First-principles data

PET-MAD-S 1.6+D3(BJ) (machine-learned potential) run on TiO2 (P6222), +4.5% shear strain between [1-100] and [11-20] finished: strain energy per atom = 2.061 meV/atom, shear stress = 0.753 GPa
PET-OMat-S (machine-learned potential) run on CuCd (Pm-3m, no. 221), (001) biaxial strain, ε = +1.5% finished: strain energy per atom = 0.903 meV/atom, half-trace of the in-plane stress tensor (compression negative) = 0.634 GPa
PET-OMat-S (machine-learned potential) run on PdNiSi (P-62m, no. 189), +3% axial strain in the [0001] direction finished: strain energy per atom = 3.461 meV/atom, uniaxial stress (tension positive) = 3.229 GPa
SevenNet-l3i5+D3(BJ) (machine-learned potential) run on Li₂TaNbO₆ (C2, no. 5), +3.6% axial strain in the [010] direction finished: strain energy per atom = 7.418 meV/atom, uniaxial stress (tension positive) = 5.604 GPa
PBEsol run on Al₄PAs₃ (R3m, no. 160), (0001) biaxial strain, ε = +1.5% finished: strain energy per atom = 4.620 meV/atom, half-trace of the in-plane stress tensor (compression negative) = 2.290 GPa
PBE run on SiO2 (P6522), +1.5% uniaxial strain along [0001], other dimensions held finished: strain energy per atom = 1.953 meV/atom, uniaxial stress (tension positive) = 2.265 GPa
MACE-MPA-0 (machine-learned potential) run on anatase-type ZrO₂, -2.25% [001] uniaxial strain, lateral dimensions fixed finished: strain energy per atom = 4.643 meV/atom, uniaxial stress (tension positive) = -4.479 GPa
rev-vdW-DF2 run on Sn₂Sb₂Te₅ (R3m, no. 160), +2% equibiaxial strain in (0001), other strain components zero finished: strain energy per atom = 6.485 meV/atom, half-trace of the in-plane stress tensor (compression negative) = 1.496 GPa
GFN1-xTB (tight binding) run on GeSi₂N₄ (Pm, no. 6), -1% axial strain in the [010] direction finished: strain energy per atom = 1.114 meV/atom, uniaxial stress (tension positive) = -3.051 GPa
PBE+D3(BJ) run on Bi₂Sb₂S₃Te₃ (R3m, no. 160), (001) biaxial strain, ε = +1% finished: strain energy per atom = 1.461 meV/atom, half-trace of the in-plane stress tensor (compression negative) = 0.829 GPa, directional harmonic mean hole mass ⟨1/m_h*⟩⁻¹ = 0.277 mₑ
PBEsol run on Ag3Al5 (Amm2), +0.75% uniaxial strain along [001] (remark: doubtful) finished: strain energy per atom = 0.271 meV/atom
MACE-MPA-0 (machine-learned potential) run on FeCoSn2 (P6/mmm), +1.2% biaxial strain in the (0001) plane finished: strain energy per atom = 4.265 meV/atom, half-trace of the in-plane stress tensor (compression negative) = 3.164 GPa
PBE run on LaAlO₃ (I4/mcm, no. 140), +3% [001] uniaxial strain, lateral dimensions fixed finished: strain energy per atom = 8.786 meV/atom, uniaxial stress (tension positive) = 8.481 GPa
PBEsol run on Rb6ClBr5 (C2/m), +1% biaxial strain in the (100) plane finished: strain energy per atom = 0.621 meV/atom, half-trace of the in-plane stress tensor (compression negative) = 0.333 GPa
PBE run on TiPtSi (F-43m), -0.5% uniaxial strain along [001] finished: strain energy per atom = 0.179 meV/atom, uniaxial stress (tension positive) = -0.631 GPa
PBE run on LaNbO4 (I41/a), +1.5% biaxial strain in the (001) plane, other dimensions held finished: strain energy per atom = 5.516 meV/atom, half-trace of the in-plane stress tensor (compression negative) = 3.924 GPa
rigid-ion Morse (force field) run on MgZn4O5 (R3m), +3% biaxial strain in the (0001) plane finished: strain energy per atom = 15.78 meV/atom, half-trace of the in-plane stress tensor (compression negative) = 6.952 GPa
revPBE run on MgZnF₄ (Cmmm, no. 65), (001) biaxial strain, ε = -2.25% finished: strain energy per atom = 5.779 meV/atom, half-trace of the in-plane stress tensor (compression negative) = -3.311 GPa
SevenNet-l3i5 (machine-learned potential) run on Fe₄SnGe₇ (Amm2, no. 38), (100) biaxial strain, ε = +2% finished: strain energy per atom = 6.481 meV/atom, half-trace of the in-plane stress tensor (compression negative) = 3.270 GPa
GFN1-xTB (tight binding) run on ZrSi5N8 (I-4), +1.5% biaxial strain in the (001) plane finished: strain energy per atom = 3.362 meV/atom, half-trace of the in-plane stress tensor (compression negative) = 3.239 GPa
MACE-MPA-0 (machine-learned potential) run on Ru3IrO8 (P2/m), +1.5% shear strain between [100] and [001] finished: strain energy per atom = 1.028 meV/atom, shear stress = 2.011 GPa
GFN1-xTB (tight binding) run on Sn₂GeSi (P3m1, no. 156), +1% axial strain in the [0001] direction finished: strain energy per atom = 0.745 meV/atom, uniaxial stress (tension positive) = 0.782 GPa
SevenNet-l3i5 (machine-learned potential) run on Sr2RuO2S2 (Imm2), +2% biaxial strain in the (001) plane, other dimensions held finished: strain energy per atom = 7.224 meV/atom, half-trace of the in-plane stress tensor (compression negative) = 2.838 GPa
rev-vdW-DF2 run on Ge2BiSb3Te8 (R3m), -1.5% biaxial strain in the (0001) plane finished: strain energy per atom = 3.191 meV/atom, half-trace of the in-plane stress tensor (compression negative) = -1.087 GPa
MACE-MPA-0 (machine-learned potential) run on SnSiO4 (P2), +1.2% biaxial strain in the (100) plane finished: strain energy per atom = 0.814 meV/atom, half-trace of the in-plane stress tensor (compression negative) = 0.742 GPa
PET-OMAD-S+D3(BJ) (machine-learned potential) run on Hg6S2Se3Te (P3m1), +1% biaxial strain in the (0001) plane finished: strain energy per atom = 1.441 meV/atom, half-trace of the in-plane stress tensor (compression negative) = 0.800 GPa
EAM (force field) run on TaW₂Mo₂ (Fmm2, no. 42), [001], [100] shear strain component = +2.25% finished: strain energy per atom = 3.089 meV/atom, shear stress = 2.732 GPa
PET-OMat-S (machine-learned potential) run on antifluorite Ca₂Ge, (001) biaxial strain, ε = +3% finished: strain energy per atom = 13.95 meV/atom, half-trace of the in-plane stress tensor (compression negative) = 2.352 GPa
PET-OMAD-S (machine-learned potential) run on Cs2AgInCl6 double perovskite (Fm-3m), +4.5% biaxial strain in the (001) plane, other dimensions held finished: strain energy per atom = 19.09 meV/atom, half-trace of the in-plane stress tensor (compression negative) = 1.892 GPa
MACE-MPA-0 (machine-learned potential) run on Mg₂SiGeN₄ (Pc, no. 7), +1.5% equibiaxial strain in (010), other strain components zero finished: strain energy per atom = 5.963 meV/atom, half-trace of the in-plane stress tensor (compression negative) = 5.370 GPa
PBE run on SrSnO₃ (P4/mbm, no. 127), (001) biaxial strain, ε = +0.8% finished: strain energy per atom = 1.173 meV/atom, half-trace of the in-plane stress tensor (compression negative) = 1.908 GPa
r2SCAN run on c-BP, -3% axial strain in the [110] direction finished: strain energy per atom = 14.09 meV/atom, uniaxial stress (tension positive) = -13.05 GPa